DFT results

crystal	symmetry	case	method	remark	result
(11-20) Cl1 H1 Ni1 O1 surface	#186	t_film = 8.3 Å	GGA-PBEsol	-	magnetic moment per atom 0.5 μB per atom
(11-20) As1 Cu1 Sr1 surface	#187	t_film = 8.3 Å	HSE	doubtful: this k-mesh is coarse for a metal	CBM depth below vacuum 2.7 eV
B1 In3 N4	#215	neutral In vacancy defect, 64-atom supercell, elemental reference states	GGA-PBEsol	-	formation energy 4.8 eV
Y5Pd4Ga	P4/mmm	-	PET-OMat-S (machine-learned potential)	-	enthalpy of formation -0.8 eV per atom
Cu5 Zn6	#71	-	r²SCAN	-	DOS near E_F (about ±0.4 eV) 0.272 states/eV per atom
Cd1 Mg1 S6 Zn4	#146	neutral Cd vacancy defect, 48-site supercell	MGGAC	-	total magnetization of the cell 1.994 μ_B; largest local magnetic moment (spin contribution) 0.248 μ_B
Be1 P2	#15	substitutional Sb on the P site (site 2 of 5), doped with 6.25% antimony	HSE	-	a 10.14 Å; b 10.14 Å; lattice constant c 7.973 Å; average of the 4 shortest interatomic distances from the doping site 2.407 Å; relative change in volume per atom 3.604 %
Al2 Ca1 Zn4	#139	substitutional Tl on the Al site, on 1 of 8 sublattice sites	optB86b-vdW	-	DOS near E_F (about ±0.4 eV) 0.380 states/eV per atom
SnSi6C4Ge3	Cm	neutral C vacancy (site 2 of 4), 42-atom cell	GFN1-xTB (tight binding)	-	DOS near E_F (about ±0.4 eV) 0.159 states/eV per atom
HfGeO4	I41/a	Mn substituting for Ge, 1 in 4	r2SCAN+rVV10	doubtful: it includes the strain energy of another functional's geometry	ΔE_sub 0.6 eV
Ge1 Pd2	#139	substitutional Bi on the Ge site, on 1 of 8 sublattice sites	r2SCAN+SOC	-	DOS near E_F (about ±0.4 eV) 0.370 states/eV per atom
Pd3 Sn1	#139	neutral antisite Sn on the Pd sublattice (site 2 of 2), supercell size: 32 atoms, chemical potential limit: Pd-rich	OFR2	doubtful: it includes the strain energy of another functional's geometry	formation energy 2.9 eV